We ran GGA-PBEsol on CuPt-ordered GaAlAs2 [R3m] (-0.75% uniaxial strain along [0001]) and found that its mean transverse normal strain is 0.158 %.
We ran rev-vdW-DF2 on Ge2Si3C3Sn2 [P3m1, No. 156] and found that its cell parameter a is 3.276 angstrom, its unit-cell edge length c is 17.69 angstrom, its calculated density is 5.080 g/cm³ and its average nearest-neighbor distance is 2.125 angstrom.
When Ta2WMoP4 [Pmm2] (+1% uniaxial strain along [100], other dimensions held) is calculated with PET-OMAD-S (machine-learned potential), the energy relative to the unstrained structure is 1.281 meV atom⁻¹ and the longitudinal stress in uniaxial tension (+) or compression (−) is 2.755 GPa.
We ran GGA-PBE on KYS2 [R-3m, No. 166] and found that its electron band mass is 0.59 mₑ.